{"compound": "beta-Si3N4", "space_group": "P63/m, no. 176", "system": "N_i, q = +2, S = 1/2, approximate Cs symmetry", "method": "DD-PBE0 on HSE06 geometries", "net spin on all the N atoms [electrons]": 0.93, "net spin on all the Si atoms [electrons]": 0.07}